| Crystal | Space group | System | Functional | D(E) averaged from about 0.4 eV below to about 0.4 eV above EF [states/eV per atom] |
|---|---|---|---|---|
| WSiC2 | P3m1 | P on the C site (PC) (next to 3 Si and 1 W), 25% P substitution | GGA-PBE | 0.431 |